Computed values

- Ga2 O6 Rh1 (Pnnm): PET-OMat-S (machine-learned potential) GH 55.32 GPa, E_VRH 143.2 GPa, Poisson's ratio (Hill) 0.294, vL (polycrystal) 5.808 km/s, S-wave velocity of the polycrystalline material 3.136 km/s, elastic-constant Debye temperature TD 467.2 K
- Cd8SeTe7 (Pmm2), on the lattice of Hg8SeTe7: r2SCAN meta-GGA GH 14.32 GPa, E_VRH 38.33 GPa, Poisson's ratio (Hill) 0.338, vL (polycrystal) 3.239 km/s, S-wave velocity of the polycrystalline material 1.601 km/s